When the reaction Ru(dmpd)2 → C14H21Ru* + H* (by C-H scission; Ru(dmpd)2 = bis(2,4-dimethylpentadienyl)ruthenium) at a full inhibitor layer of butanethiol (bound by BuSH → C4H9S* + ½ H2; 6.1 per nm²) on bare Cu(111) surface (surface cell area 1.48 nm²) is calculated with r2SCAN+rVV10 (remark: not checked against measurements; a surface atom is drawn up, over an unknown barrier; from a constrained structure, not a true saddle), the energy of the transition state with respect to the separated reactants is 4.90 eV, the barrier height measured from the adsorbed state is 5.31 eV and the TS energy on the inhibited surface relative to that on the uninhibited surface, each at its best site is 4.89 eV. When the reaction Ru(EtCp)* + H2 → RuH* + EtCpH on a-Ta2O5 (4.7 OH/nm²) bearing O-Ru(EtCp)* formed by O-H* + Ru(EtCp)(NC4H4) → O-Ru(EtCp)* + C4H4NH (surface cell area 1.27 nm²) is calculated with r2SCAN+rVV10 (remark: one patch of a glass that a learned potential made; the slab has a lower form), the dTS(H–C) of the bond formed in the reaction is 1.10 angstrom, the dTS(Ru–H) of the bond formed in the reaction is 1.55 angstrom, the H-H distance at the transition state, for a bond that the reaction breaks is 2.73 angstrom, the Ru-C interatomic distance at the TS geometry (min. of 5 bonds broken in the reaction) is 2.11 angstrom, the longest of the 5 scissile Ru–C bond lengths in the TS geometry is 2.46 angstrom and the lower bound on the imaginary frequency of the transition state is 35 cm-1. We ran r2SCAN+rVV10 on the reaction HfI4 → HfI3* + I* at a full inhibitor layer of butanethiol (bound by BuSH → C4H9S* + ½ H2; 6.1 per nm²), less one molecule per cell, on bare W(110) surface (surface cell area 1.48 nm²) (remark: not checked against measurements; the inhibitors move aside, over an unknown barrier; the reference layer relaxed to a lower form; the top may be a constrained point on the way into the layer) and found that its energy of the transition state with respect to the separated reactants is 1.44 eV and its TS energy on the inhibited surface relative to that on the uninhibited surface, each at its best site is 6.63 eV. We ran HSE06-D3(BJ)//r2SCAN+rVV10 on the reaction MoH(C5H5)2* + H2 → MoH2(C5H5)* + CpH on β-Si3N4(0001) with 6.0 OH and 6.0 NH per nm², carrying the product of O-H* + MoCp2H2 → O-MoH(C5H5)2* + H2 (surface cell area 1.50 nm²) (remark: not checked against measurements; the slab has a lower form) and found that its barrier height measured from the adsorbed state is 2.28 eV, its energy of the transition state with respect to the separated reactants is 2.19 eV and its reaction energy including product desorption, relative to the separated reactants is 1.49 eV. When dicarbonyl(methylcyclopentadienyl)(nitrosyl)molybdenum adsorbed on amorphous WO3 with 4.1 OH per nm² (a model of tungsten's native oxide) (1.46 nm² cell) is calculated with transition-state theory on rev-vdW-DF2//r2SCAN+rVV10 (remark: not checked against measurements; one patch of a glass that a learned potential made), the activation energy for molecular desorption from the Arrhenius equation at 250 °C is 0.64 eV, the base-10 logarithm of the rate constant for desorption of the intact molecule in s⁻¹ at 150 °C is 10.3, the base-10 logarithm of the rate constant for desorption of the intact molecule in s⁻¹ at 250 °C is 11.8 and the base-10 logarithm of the rate constant for desorption of the intact molecule in s⁻¹ at 350 °C is 12.8. We ran transition-state theory on HSE06-D3(BJ)//r2SCAN+rVV10 on the reaction [C4H9S]* + MoO2Cl2 → Cl* + [C4H9S]MoO2Cl at a full inhibitor layer of butanethiol (bound by BuSH + F* → C4H9S* + HF; 4.2 per nm²) on amorphous HfO2 with 6.7 F per nm² (1.19 nm² cell, gas at 10 Pa) (remark: not checked against measurements; one patch of a glass that a learned potential made; the slab has a lower form; with estimated vibrations) and found that its Arrhenius activation energy of the gaseous product's desorption step, 400 °C is 1.43 eV and its log10 of the desorption rate constant of the gaseous product in s⁻¹ at 400 °C is 9.0. When HfCl4 adsorbed on a full inhibitor layer of bis(dimethylamino)dimethylsilane (bound by SiMe2(NMe2)2 + H* → SiC4H12N* + C2H7N; 2.0 per nm²), less one molecule per cell, on amorphous MoO3 with 4.1 OH per nm² (a model of molybdenum's native oxide) (1.46 nm² cell) is calculated with transition-state theory on rev-vdW-DF2//r2SCAN+rVV10 (remark: not checked against measurements; one patch of a glass that a learned potential made; with estimated vibrations), the activation energy for molecular desorption from the Arrhenius equation at 250 °C is 1.02 eV, the base-10 logarithm of the rate constant for desorption of the intact molecule in s⁻¹ at 150 °C is 5.6, the base-10 logarithm of the rate constant for desorption of the intact molecule in s⁻¹ at 250 °C is 8.0 and the base-10 logarithm of the rate constant for desorption of the intact molecule in s⁻¹ at 350 °C is 9.6. When hydridodimethylaluminium adsorbed on a full inhibitor layer of (dimethylamino)trimethylsilane (bound by SiMe3(NMe2) + H* → SiC3H9* + C2H7N; 2.8 per nm²) on amorphous SiO2 with 4.1 OH per nm² (1.45 nm² cell) is calculated with rev-vdW-DF2//r2SCAN+rVV10 (remark: not checked against measurements; one patch of a glass that a learned potential made; the slab has a lower form), the ΔE_ads for the molecularly adsorbed state (negative = stable) is -0.52 eV.